Crystal & Symmetry & Case & Theory & Remark & Result \\
\hline
AgNb3O8 & Ibam & cobalt atom occupying a niobium lattice site, 8j site at (0.24, 0.23, 0) & HSE06 & further charges may be stable & (0/−) thermodynamic transition level above the valence band edge 0.13 eV; (0/−) thermodynamic transition level below the conduction band edge 2.91 eV; (−/2−) thermodynamic transition level above the valence band edge 0.49 eV; (−/2−) thermodynamic transition level below the conduction band edge 2.55 eV; (2−/3−) thermodynamic transition level above the valence band edge 1.59 eV; (2−/3−) thermodynamic transition level below the conduction band edge 1.45 eV \\
monoclinic hafnium(IV) oxide & - & calcium–vacancy defect pair (Ca_Hf–V_O) & HSE06 & at or just beyond a band edge in HSE06 & (2−/3−) thermodynamic transition level above the valence band edge 5.73 eV; (2−/3−) thermodynamic transition level below the conduction band edge -0.05 eV \\
monoclinic zirconium(IV) oxide & - & nitrogen–titanium defect pair (N_O–Ti_Zr) & r²SCAN & N_O–Ti_Zr(+7) may not be converged; N_O–Ti_Zr(+5) may not be converged & (7+/5+) thermodynamic transition level above the valence band edge -0.52 eV \\
yttrium metaborate & Ibam & native oxygen interstitial & r2SCAN with HSE06 band edges & further charges may be stable & (0/−) thermodynamic transition level above the valence band edge 1.59 eV; (0/−) thermodynamic transition level below the conduction band edge 5.34 eV; (−/2−) thermodynamic transition level above the valence band edge 2.20 eV; (−/2−) thermodynamic transition level below the conduction band edge 4.73 eV \\
lanthanum oxytelluride & I4/mmm & oxygen antisite on the tellurium site & HSE06 & - & (2+/0) thermodynamic transition level above the valence band edge 0.67 eV; (2+/0) thermodynamic transition level below the conduction band edge 2.11 eV; (0/−) thermodynamic transition level above the valence band edge 2.57 eV; (0/−) thermodynamic transition level below the conduction band edge 0.21 eV \\
MgCdZn2Se4 & I-42m & thulium atom occupying a cadmium lattice site & HSE06 & 4f levels left out & (+/0) thermodynamic transition level above the valence band edge 2.40 eV; (+/0) thermodynamic transition level below the conduction band edge 0.03 eV \\
ordered BeTe0.5Se0.5 & I-42d & native beryllium interstitial & DD-RSH-CAM & - & (2+/+) thermodynamic transition level above the valence band edge 1.88 eV; (2+/+) thermodynamic transition level below the conduction band edge 1.39 eV; (+/0) thermodynamic transition level above the valence band edge 1.88 eV; (+/0) thermodynamic transition level below the conduction band edge 1.39 eV; (0/−) thermodynamic transition level above the valence band edge 3.12 eV; (0/−) thermodynamic transition level below the conduction band edge 0.16 eV \\
rhombohedral double perovskite Ba2BiSbO6 & - & potassium atom occupying a barium lattice site & HSE06 & - & (0/−) thermodynamic transition level above the valence band edge 0.01 eV; (0/−) thermodynamic transition level below the conduction band edge 2.85 eV \\
Ag2ZnSnTe4 & I-4 & zinc antisite on the silver site, 2a (0, 0, 0) & r2SCAN+rVV10 with HSE06 band edges & - & (+/0) thermodynamic transition level above the valence band edge 0.87 eV; (+/0) thermodynamic transition level below the conduction band edge 0.01 eV \\
AgGaSeS & I212121 & sulfur vacancy & HSE06 & - & (2+/0) thermodynamic transition level above the valence band edge 0.82 eV; (2+/0) thermodynamic transition level below the conduction band edge 1.05 eV; (0/−) thermodynamic transition level above the valence band edge 1.50 eV; (0/−) thermodynamic transition level below the conduction band edge 0.36 eV \\
HfZrO4 & Pc & Ga on Hf's site next to Y on Hf's site, an ordered alloy & HSE06 & some electrons of Ga_Hf–Y_Hf(-4) may be the host's own; the host may rearrange around Ga_Hf–Y_Hf(-4) & (2−/4−) thermodynamic transition level above the valence band edge 5.47 eV; (2−/4−) thermodynamic transition level below the conduction band edge 0.12 eV \\
beta-carborundum & - & chlorine atom occupying a carbon lattice site & r²SCAN & - & (3+/2+) thermodynamic transition level above the valence band edge 0.96 eV; (2+/+) thermodynamic transition level above the valence band edge 1.29 eV \\